{"compound": "triclinic Sr3Ge2B6O16", "space_group": "P-1", "system": "N dopant on an O site (N_O), site 2i at 0.29 0.96 0.69", "method": "r2SCAN with HSE06 band edges", "(+/0) thermodynamic transition level above the valence band edge [eV]": 1.25, "(+/0) thermodynamic transition level below the conduction band edge [eV]": 5.36, "(0/-) thermodynamic transition level above the valence band edge [eV]": 2.47, "(0/-) thermodynamic transition level below the conduction band edge [eV]": 4.14}
{"compound": "tetragonal ordered BeTe0.75Se0.25", "space_group": "P-4m2", "system": "H interstitial (H_i)", "method": "r2SCAN with HSE06 band edges", "(+/-) thermodynamic transition level above the valence band edge [eV]": 0.94, "(+/-) thermodynamic transition level below the conduction band edge [eV]": 1.69}
{"compound": "bixbyite In2O3", "space_group": "Ia-3", "system": "Al on In's site next to C on O's site", "method": "PBE0", "remark": "Al_In–C_O(+6) may not be converged", "(6+/4+) thermodynamic transition level above the valence band edge [eV]": 1.91}
{"compound": "monoclinic InSiS3", "space_group": "C2/m", "system": "As dopant on a S site (As_S), site 4i at 0.43 0 0.74", "method": "r2SCAN+rVV10 with HSE06 band edges", "(3+/+) thermodynamic transition level above the valence band edge [eV]": 0.12, "(3+/+) thermodynamic transition level below the conduction band edge [eV]": 2.17, "(+/0) thermodynamic transition level above the valence band edge [eV]": 0.70, "(+/0) thermodynamic transition level below the conduction band edge [eV]": 1.58, "(0/-) thermodynamic transition level above the valence band edge [eV]": 0.86, "(0/-) thermodynamic transition level below the conduction band edge [eV]": 1.42}
{"compound": "monoclinic In2Sr2O5", "space_group": "C2/m", "system": "Mn dopant on an In site (Mn_In)", "method": "hybrid DFT (HSE06)", "remark": "further charges may be stable", "(2+/+) thermodynamic transition level above the valence band edge [eV]": 0.30, "(2+/+) thermodynamic transition level below the conduction band edge [eV]": 2.73, "(+/0) thermodynamic transition level above the valence band edge [eV]": 1.17, "(+/0) thermodynamic transition level below the conduction band edge [eV]": 1.86}
{"compound": "tetragonal Mg2K2AsP", "space_group": "P4mm", "system": "Ba dopant on a K site (Ba_K), site 1b at 0.5 0.5 0.28", "method": "hybrid DFT (HSE06)", "(+/0) thermodynamic transition level above the valence band edge [eV]": 2.24, "(+/0) thermodynamic transition level below the conduction band edge [eV]": 0.03}
{"compound": "tetragonal Li8N2Se", "space_group": "I4_1md", "system": "Ce dopant on a Li site (Ce_Li), site 4a at 0 0 0.42", "method": "r2SCAN with HSE06 band edges", "(3+/2+) thermodynamic transition level above the valence band edge [eV]": 1.44, "(3+/2+) thermodynamic transition level below the conduction band edge [eV]": 1.57, "(2+/+) thermodynamic transition level above the valence band edge [eV]": 2.69, "(2+/+) thermodynamic transition level below the conduction band edge [eV]": 0.31, "(+/0) thermodynamic transition level above the valence band edge [eV]": 2.86, "(+/0) thermodynamic transition level below the conduction band edge [eV]": 0.14}
{"compound": "CuZn2AlTe4", "space_group": "I-42m", "system": "Mg on Cu's site", "method": "r2SCAN+rVV10 with HSE06 band edges", "(+/-) thermodynamic transition level above the valence band edge [eV]": 2.06, "(+/-) thermodynamic transition level below the conduction band edge [eV]": 0.20}
{"compound": "Ba2MgBiSb", "space_group": "Cmc21", "system": "interstitial H", "method": "r2SCAN+rVV10 with HSE06 band edges", "(+/-) thermodynamic transition level above the valence band edge [eV]": 0.42, "(+/-) thermodynamic transition level below the conduction band edge [eV]": 0.77}
{"compound": "monoclinic dysprosium iodate (Dy(IO3)3)", "space_group": "P2_1/c", "system": "interstitial O (O_i)", "method": "r2SCAN with HSE06 band edges", "remark": "4f levels left out", "(-/2-) thermodynamic transition level above the valence band edge [eV]": 2.81, "(-/2-) thermodynamic transition level below the conduction band edge [eV]": 2.09}
{"compound": "NASICON-type BaZr4P6O24", "system": "F dopant on an O site (F_O), site 18f at 0.07 0.22 0.7", "method": "r2SCAN with HSE06 band edges", "(+/-) thermodynamic transition level above the valence band edge [eV]": 4.20, "(+/-) thermodynamic transition level below the conduction band edge [eV]": 2.23}
{"compound": "cubic lithium hexahydridoplatinate(IV) (Li2PtH6)", "space_group": "Fm-3m", "system": "interstitial H (H_i)", "method": "hybrid DFT (HSE06)", "remark": "further charges may be stable", "(+/-) thermodynamic transition level above the valence band edge [eV]": 3.19, "(+/-) thermodynamic transition level below the conduction band edge [eV]": 0.70}
{"compound": "La2Ag2O2TeSe", "space_group": "P4mm", "system": "F on O's site", "method": "r2SCAN with HSE06 band edges", "(+/0) thermodynamic transition level above the valence band edge [eV]": 2.04, "(+/0) thermodynamic transition level below the conduction band edge [eV]": 0.01}
{"compound": "BaSrGeS4", "space_group": "P21/m", "system": "S vacancy, site 4f at 0.5 0.01 0.25", "method": "r2SCAN+rVV10 with HSE06 band edges", "remark": "further charges may be stable; By its imaginary polar vibration the perfect crystal would distort at 0 K, and these numbers are for the undistorted form", "(2+/0) thermodynamic transition level above the valence band edge [eV]": 1.16, "(2+/0) thermodynamic transition level below the conduction band edge [eV]": 2.38}
{"compound": "alpha-alumina", "space_group": "R-3c", "system": "Ru dopant on an Al site (Ru_Al)", "method": "r2SCAN with HSE06 band edges", "remark": "further charges may be stable", "(2+/+) thermodynamic transition level above the valence band edge [eV]": 1.82, "(2+/+) thermodynamic transition level below the conduction band edge [eV]": 6.27, "(+/0) thermodynamic transition level above the valence band edge [eV]": 3.03, "(+/0) thermodynamic transition level below the conduction band edge [eV]": 5.07, "(0/-) thermodynamic transition level above the valence band edge [eV]": 4.59, "(0/-) thermodynamic transition level below the conduction band edge [eV]": 3.50}
{"compound": "hexagonal ordered W0.5Mo0.5Se2", "space_group": "P-6m2", "system": "Re dopant on a Mo site (Re_Mo)", "method": "r2SCAN+rVV10 with HSE06 band edges", "(+/0) thermodynamic transition level above the valence band edge [eV]": 0.91, "(+/0) thermodynamic transition level below the conduction band edge [eV]": 0.51}
{"compound": "Er2MgSe4", "space_group": "Fd-3m", "system": "Ca on Er's site", "method": "r2SCAN+rVV10 with HSE06 band edges", "remark": "further charges may be stable; 4f levels left out", "(0/-) thermodynamic transition level above the valence band edge [eV]": 0.28, "(0/-) thermodynamic transition level below the conduction band edge [eV]": 1.91}
{"compound": "wurtzite-derived Mg2PN3", "system": "Cu interstitial (Cu_i)", "method": "r2SCAN with HSE06 band edges", "(2+/+) thermodynamic transition level above the valence band edge [eV]": 0.92, "(2+/+) thermodynamic transition level below the conduction band edge [eV]": 4.14}
{"compound": "α-triphosphorus pentanitride", "space_group": "C2/c", "system": "Si dopant on a N site (Si_N), site 8f at 0.14 0.36 0.9", "method": "r2SCAN with HSE06 band edges", "(0/-) thermodynamic transition level above the valence band edge [eV]": 1.72, "(0/-) thermodynamic transition level below the conduction band edge [eV]": 3.34}
{"compound": "m-hafnium oxide", "system": "hafnium–oxygen divacancy (v_Hf–v_O)", "method": "PBE0", "remark": "v_Hf–v_O(-4) may not be converged", "(3-/4-) thermodynamic transition level above the valence band edge [eV]": 6.02}
{"compound": "4H-SiC", "space_group": "P63mc", "system": "interstitial C next to interstitial C", "method": "hybrid DFT (HSE06)", "(2+/+) thermodynamic transition level above the valence band edge [eV]": 0.32, "(2+/+) thermodynamic transition level below the conduction band edge [eV]": 2.82, "(+/0) thermodynamic transition level above the valence band edge [eV]": 0.74, "(+/0) thermodynamic transition level below the conduction band edge [eV]": 2.40}
{"compound": "triclinic Ba2P2TeO9", "space_group": "P-1", "system": "N dopant on an O site (N_O), site 2i at 0.47 0.7 0.81", "method": "hybrid DFT (HSE06)", "(+/0) thermodynamic transition level above the valence band edge [eV]": 0.95, "(+/0) thermodynamic transition level below the conduction band edge [eV]": 4.21, "(0/-) thermodynamic transition level above the valence band edge [eV]": 1.51, "(0/-) thermodynamic transition level below the conduction band edge [eV]": 3.65}
{"compound": "tetragonal ordered ZnSe0.2S0.8", "space_group": "I-4m2", "system": "Li dopant on a Zn site (Li_Zn), site 4e at 0 0 0.4", "method": "DD-RSH-CAM", "remark": "further charges may be stable", "(+/-) thermodynamic transition level above the valence band edge [eV]": 0.46, "(+/-) thermodynamic transition level below the conduction band edge [eV]": 3.25}
{"compound": "monoclinic TiGeTe6", "space_group": "C2/m", "system": "F dopant on a Te site (F_Te), site 4i at 0.35 0 0.98", "method": "r2SCAN+rVV10 with HSE06 band edges", "remark": "further charges may be stable", "(+/-) thermodynamic transition level above the valence band edge [eV]": 0.29, "(+/-) thermodynamic transition level below the conduction band edge [eV]": 0.27}